DFT results

Co5 Hf1 Y4 (P4/mmm, No. 123) by DFT-r2SCAN -> average QTAIM atomic volume of Y 15.6 Å^3, average QTAIM atomic volume of Hf 15.1 Å^3, average QTAIM atomic volume of Co 21.7 Å^3
Ca1 O4 Sb2 (P4_2/mbc, No. 135) by DFT-r2SCAN -> average QTAIM atomic volume of Ca 11.2 Å^3, average QTAIM atomic volume of Sb 26.9 Å^3, average QTAIM atomic volume of O 16.5 Å^3
C2 Pt1 U2 (I4/mmm, No. 139) by DFT-r2SCAN -> average QTAIM atomic volume of U 17.6 Å^3, average QTAIM atomic volume of Pt 21.0 Å^3, average QTAIM atomic volume of C 11.6 Å^3
Al2 Ga3 Zr1 (Cmmm, No. 65) by DFT-r2SCAN -> average QTAIM atomic volume of Zr 15.4 Å^3, average QTAIM atomic volume of Ga 19.5 Å^3, average QTAIM atomic volume of Al 13.8 Å^3